Simulation summary

We ran HISS on LiLuSe2 (space group R-3m) and found that its VRH shear modulus G is 29.77 GPa, its Hill-averaged Young's modulus is 73.76 GPa, its elastic stiffness coefficient c11 is 109.8 GPa, its elastic stiffness coefficient c12 is 27.91 GPa, its elastic stiffness coefficient c13 is 20.44 GPa and its elastic stiffness coefficient c33 is 75.08 GPa.
We ran MACE-MPA-0 (machine-learned potential) on BaAu2Bi4 (space group P42/mnm) and found that its VRH shear modulus G is 12.53 GPa, its Hill-averaged Young's modulus is 34.65 GPa, its elastic stiffness coefficient c11 is 66.64 GPa, its elastic stiffness coefficient c12 is 42.54 GPa, its elastic stiffness coefficient c13 is 39.97 GPa and its elastic stiffness coefficient c33 is 63.11 GPa.
When TiNb2Si3Ge3 (space group C2) is calculated with PET-OMat-S (machine-learned potential), the VRH shear modulus G is 102.1 GPa, the Hill-averaged Young's modulus is 248.5 GPa, the Γ-point frequency of the computational cell's topmost phonon branch is 339.6 cm⁻¹, the energy relative to the composition-weighted average of TiNb2Ge6 and TiNb2Si6 in their C222 forms is 27.15 meV/atom, the ν_VRH is 0.217 and the speed of sound (longitudinal, polycrystalline) is 6.648 km s⁻¹.
We ran PET-OMat-S (machine-learned potential) on PtNi2B (space group Cmcm) and found that its VRH shear modulus G is 57.30 GPa, its Hill-averaged Young's modulus is 158.2 GPa, its ν_VRH is 0.381, its speed of sound (longitudinal, polycrystalline) is 4.866 km s⁻¹, its isotropic aggregate V_S is 2.137 km s⁻¹ and its elastic-constant Debye temperature T_D is 326.0 K.
When CdZnTe2 (space group I-42d) is calculated with Stillinger-Weber (force field), the VRH shear modulus G is 20.31 GPa, the Hill-averaged Young's modulus is 53.39 GPa, the elastic stiffness coefficient c11 is 68.77 GPa, the elastic stiffness coefficient c12 is 35.03 GPa, the elastic stiffness coefficient c13 is 38.07 GPa and the elastic stiffness coefficient c33 is 71.01 GPa.
We ran MACE-MPA-0 (machine-learned potential) on IrRh3Co4Al8 (space group P4/mmm) and found that its VRH shear modulus G is 108.5 GPa, its Hill-averaged Young's modulus is 276.1 GPa, its elastic stiffness coefficient c11 is 318.0 GPa, its elastic stiffness coefficient c12 is 143.1 GPa, its elastic stiffness coefficient c13 is 146.3 GPa and its elastic stiffness coefficient c33 is 312.3 GPa.
We ran PET-OMat-S (machine-learned potential) on ordered CaPdAs0.25P0.75 (space group Fmm2) and found that its VRH shear modulus G is 24.21 GPa, its Hill-averaged Young's modulus is 65.28 GPa, its Γ-point frequency of the computational cell's topmost phonon branch is 340.8 cm⁻¹, its energy relative to the composition-weighted average of CaPdAs and CaPdP in their P-6m2 forms is -0.321 meV/atom, its ν_VRH is 0.348 and its speed of sound (longitudinal, polycrystalline) is 4.559 km s⁻¹.
When ordered Al0.5In0.5N (space group Cmmm) is calculated with PBEsol, the VRH shear modulus G is 64.93 GPa, the Hill-averaged Young's modulus is 170.9 GPa, the energy relative to the composition-weighted average of AlN and InN in their P42/mnm forms is 41.11 meV/atom, the ν_VRH is 0.316, the Vickers hardness H_V from an empirical formula is 9.805 GPa and the speed of sound (longitudinal, polycrystalline) is 6.769 km s⁻¹.
We ran MACE-MPA-0 (machine-learned potential) on ScAgSnS3 (space group Cmcm) and found that its VRH shear modulus G is 15.30 GPa, its Hill-averaged Young's modulus is 39.93 GPa, its ν_VRH is 0.305, its speed of sound (longitudinal, polycrystalline) is 3.523 km s⁻¹, its isotropic aggregate V_S is 1.866 km s⁻¹ and its elastic-constant Debye temperature T_D is 217.8 K.
We ran SevenNet-l3i5 (machine-learned potential) on La2OSe2 (space group Cmc21) (remark: doubtful: it relaxed to a cell whose proportions differ from the given one's by over 8%) and found that its VRH shear modulus G is 24.29 GPa, its Hill-averaged Young's modulus is 64.51 GPa, its ν_VRH is 0.328, its speed of sound (longitudinal, polycrystalline) is 4.005 km s⁻¹, its isotropic aggregate V_S is 2.026 km s⁻¹ and its elastic-constant Debye temperature T_D is 230.2 K.
We ran PET-OMAD-S+D3(BJ) (machine-learned potential) on Li4BaBiSb (space group P2/m) and found that its VRH shear modulus G is 23.50 GPa, its Hill-averaged Young's modulus is 56.00 GPa, its Γ-point frequency of the computational cell's topmost phonon branch is 404.6 cm⁻¹, its energy relative to the composition-weighted average of Li4BaBi2 and Li4BaSb2 in their R-3m forms is 0.600 meV/atom, its ν_VRH is 0.192 and its speed of sound (longitudinal, polycrystalline) is 3.464 km s⁻¹.
We ran PET-OMat-S (machine-learned potential) on TiTaWAl (space group F-43m) and found that its VRH shear modulus G is 51.69 GPa, its Hill-averaged Young's modulus is 141.2 GPa, its elastic stiffness coefficient c11 is 210.7 GPa, its elastic stiffness coefficient c12 is 158.4 GPa, its elastic stiffness coefficient c44 is 81.34 GPa and its ν_VRH is 0.366.